Computed values

aqueous [TiCl(OH)2(H2O)3], octahedral, doublet
functional: ωB97M-V/SMD//B3LYP-D4 with no outer waters
Wiberg bond order from Ti to Cl: 0.42
lowest Wiberg bond order from Ti to hydroxide: 0.70
highest Wiberg bond order from Ti to hydroxide: 0.88
lowest Wiberg bond order from Ti to water: 0.23
highest Wiberg bond order from Ti to water: 0.31